Computed values

## La2Ti3O9 [P-1], electrons
HSE06 with spin–orbit coupling results
highest power factor over relaxation time (300 K): 10 ×10¹⁰ W/(m K² s)
highest power factor over relaxation time (600 K): 15 ×10¹⁰ W/(m K² s)
highest power factor over relaxation time (900 K): 17 ×10¹⁰ W/(m K² s)

## BaZn3ScGaO7 [P63mc], holes
r2SCAN with spin–orbit coupling results
highest power factor over relaxation time (300 K): 22 ×10¹⁰ W/(m K² s)
highest power factor over relaxation time (600 K): 38 ×10¹⁰ W/(m K² s)
highest power factor over relaxation time (900 K): 44 ×10¹⁰ W/(m K² s)